Calculated properties

compound	symmetry	system	observed	method	remark	total magnetic moment per atom [μ_B/atom]
Ni8Si	I4/mmm, tetragonal	-	-	DFT-HSE06	-	0.6
TmMg3	Pm-3m, cubic	lattice fixed to that of TmIn3	-	DFT-PBEsol	-	0.3
VS2	Fmm2, orthorhombic	-	-	LDA (VWN)	-	0.0
L12 Fe3Ge	-	↑↑ spin arrangement	Fe3Ge (cubic L1_2 (ε1), Pm-3m): saturation moment per atom = 1.65 μB (0 K)	DFT-PBEsol	-	1.6
K2LiCrH6	P-3m1, trigonal	-	-	CAM-B3LYP	-	0.3
SrCo3V4O12	Im-3	on the lattice of CaCo3V4O12	-	DFT-HSE06	doubtful: the run may have ended in a false, metastable or unconverged electronic or spin state	0.3
Fe3B	Pnma	+0.5% uniaxial strain along [001]	-	DFT-HSE06	-	2.0
Cr2MoTe6	C2/m	-	-	rVV10	doubtful	0.4
Dy2FeRu3Si4	C222, orthorhombic	-	-	DFT-PBEsol	-	1.0
ZrAl3-type MnPd3	-	ε_biax = -3% in the (001) plane	-	DFT-r2SCAN	-	1.2
RuCo5Cu2	P-6m2, hexagonal	-	-	DFT-r2SCAN	-	1.2
CrBiS2	C2/m, monoclinic	-	-	DFT (LDA)	-	0.0